First-principles data

At the r2SCAN+rVV10 level, Na2O in P-3m1, trigonal (remark: doubtful: it includes the strain energy of another functional's geometry) shows a ΔE (vs. R-3m phase) of 81.44 meV atom⁻¹.